DFT results

WC predicts that Rb₂TiWN₄ (space group I4̄, tetragonal) has a formation energy of -1.14 eV per atom. SevenNet-0+D3(BJ) (machine-learned potential) gives NaAg₂PCl₆ (space group R3, rhombohedral) a formation energy of -0.86 eV per atom. DFT-PBEsol predicts that Ag₃AuO₆ (space group P1, triclinic) (remark: doubtful: two programs disagree under PBEsol) has a formation energy of -0.11 eV per atom. optB86b-vdW predicts that RbSnTe₂ (space group I4/mcm, tetragonal) (remark: doubtful: it includes the strain energy of another functional's geometry) has a formation energy of -0.60 eV per atom. As measured, Mo2C (hexagonal, P63/mmc) has a formation enthalpy of -11 kcal/mol. optB86b-vdW predicts that Mo₂C (space group Pnma, orthorhombic) (remark: doubtful: it includes the strain energy of another functional's geometry) has a formation energy of -0.16 eV per atom. rVV10 gives TiSnS4 (space group P2/m) a formation energy of -0.90 eV per atom. optB88-vdW gives WPtNi₂Ge₂ (space group P4mm, tetragonal) (remark: doubtful: it includes the strain energy of another functional's geometry) a formation energy of -0.04 eV per atom. TM gives Y₂AuPd₃ (space group P4mm, tetragonal) a formation energy of -0.72 eV per atom. r2SCAN+rVV10 gives C₁₆H₈Br₂P₂O₂ (space group P2₁/c, monoclinic) (remark: doubtful: the cells may differ in a second way, such as a distortion that only some of them made, so their differences needn't come from the stated change) a formation energy of -0.06 eV per atom. DFT-PBEsol predicts that GdVO₄ (space group P4/nbm, tetragonal) has a formation energy of -2.99 eV per atom. DFT-HSE06 gives Ti₃Ru₂Ga₃ (space group P6̄2m, hexagonal) (remark: doubtful: it includes the strain energy of another functional's geometry) a formation energy of -0.59 eV per atom. In experiments on SnCl2 (Pnma), the formation enthalpy is -325 kJ/mol (298 K). DFT (LDA) predicts that cotunnite-type SnCl₂ (space group Pnma, orthorhombic) (Pnma symmetry before optimization) has a formation energy of -1.20 eV per atom. DFT-PBEsol predicts that Sn2ZrPbO6 (space group P4mm) has a formation energy of -2.00 eV per atom. PET-MAD-S 1.6 (machine-learned potential) predicts that TiZr2Rh4Zn (space group R-3m) has a formation energy of -0.84 eV per atom. DFT-PBEsol predicts that CoFe₂Se₄ (space group C2/m, monoclinic) has a formation energy of -0.31 eV per atom. SCAN+rVV10 predicts that Co₇Ge (space group Fm3̄m, cubic) (remark: doubtful: it includes the strain energy of another functional's geometry) has a formation energy of -0.08 eV per atom.